Calculated properties

With DFT (r2SCAN), we obtain for Hf3N4 [Imma] a shear modulus of 98 GPa and a Young's modulus of 256 GPa.
Calculations on MnAuTe4 [P21/c] with DFT (r2SCAN) yield a shear modulus of 14 GPa and a Young's modulus of 39 GPa.
Calculations on Sc5Os2O12 [C2/m] with DFT (r2SCAN) yield a shear modulus of 52 GPa and a Young's modulus of 143 GPa.
Calculations on Ni₁₂In₂AlTe₂ [No. 107] with DFT-PBEsol yield a shear modulus of 61 GPa and a Young's modulus of 160 GPa.
With DFT (r2SCAN), we obtain for La₄Gd₁₂Al₁₆O₄₇ [No. 6] a shear modulus of 119 GPa and a Young's modulus of 296 GPa.
Calculations on NaGeSi₂BO₈ [No. 2] with r2SCAN+rVV10 yield a shear modulus of 46 GPa and a Young's modulus of 113 GPa.
With r2SCAN+rVV10, we obtain for Rb2GdYO4 [P2/m] a shear modulus of 52 GPa and a Young's modulus of 130 GPa.
Calculations on NiCu3Al4 [R-3m] with DFT (r2SCAN) yield a shear modulus of 61 GPa and a Young's modulus of 160 GPa.